First-principles data

r2SCAN ΔSCF on r2SCAN+rVV10 geometries gives a Si atom (bonded to 2 Cl, and to 3 Ru of the surface) of intact adsorbed SiCl2 on uncovered (0001) face of ruthenium (adsorbed at a surface density of 0.99 × 10¹⁴ per cm²) (remark: not checked against measurements; at best metastable, as a reacted form is lower) a core-level Si 2p3/2 binding-energy shift (relative to Si bonded to 2 Cl in gaseous SiCl2, after adding the adsorbate-free surface's work function) of -4.10 eV, an initial-state part of the Si 2p3/2 shift (relative to Si bonded to 2 Cl in gaseous SiCl2, after adding the adsorbate-free surface's work function) of -0.33 eV and a final-state (screening) part of the Si 2p3/2 shift (relative to Si bonded to 2 Cl in gaseous SiCl2, after adding the adsorbate-free surface's work function) of -3.77 eV.
DFT-r2SCAN gives an O atom (bonded to 2 Ga and 1 Zn; 2.51 Å from the defect) at an O vacancy holding one H (charge -1; as H on metal; the missing O was bonded to 2 Ga and 2 Zn; nearest metals Zn at 2.0 Å, Ga at 2.0 Å, Zn at 2.0 Å, Ga at 2.4 Å and Zn at 3.3 Å) in amorphous InGaZnO4 (remark: such values missed their lab check; a learned potential made the glass; metals trap two of the electrons, and in HSE06 such forms are almost never as stable as charge +1) a quadrupole coupling C_Q of ¹⁷O of 3.15 MHz and a field-gradient asymmetry η of 0.86.
PBEsol on HSE06 geometries gives a complex of Ge replacing Si and B replacing Si in low quartz (SiO2) (charge 0, spin 1/2, about C1 symmetry, nucleus: Si with 4 O at 1.61 to 1.62 Å, 3.33 Å from the atom with the most spin) (remark: the isotropic part lacks core polarization) an isotropic ²⁹Si hyperfine coupling a of 0.23 MHz and an axial ²⁹Si hyperfine coupling b (A∥ = a + 2b) of -0.34 MHz.
r2SCAN molecular dynamics predicts that the recoil ejection of F from the surface of Si(100)-(2×1), with one H on each dimer atom, then modified (H replaced by F: 1.7 per nm²) (kick along the outward normal to the F atom, which has 1 F-Si bond to the surface and is outermost, 1.18 nm² cell at 0 K, one trajectory after a recoil of 6.778 eV) has a magnetic moment within the F's atomic spheres (at 6.78 fs) of 0.00 μB, a magnetic moment within the F's atomic spheres (at 14.87 fs) of 0.00 μB, a magnetic moment within the F's atomic spheres (at 23.87 fs) of 0.00 μB, a magnetic moment within the F's atomic spheres (at 35.87 fs) of 0.44 μB and a magnetic moment within the F's atomic spheres (at 49.37 fs) of 0.53 μB.
ωB97X-D3(BJ) gives gaseous CF3CH2OH (name: 2,2,2-trifluoroethanol) a zero-point energy of 1.584 eV.
HSE06 ΔSCF on r2SCAN+rVV10 geometries predicts that a surface Hf atom (bonded to 6 O, and to O of the adsorbate; 1.2 Å below the adsorbate-free surface's top heavy atom) beside reacted H2O (split into OH (on Hf) and H (on O)) on bare m-HfO2(-111) surface (adsorbed at a surface density of 0.76 × 10¹⁴ per cm²) (remark: its lab check passed, but had no case like this; its calibration, in a metal, may not carry over; other products may be lower; less sure for a transition metal in a compound) has a core-level Hf 4f7/2 binding energy (from the vacuum level of the adsorbate-free surface, calibrated to one measured line) of 21.37 eV.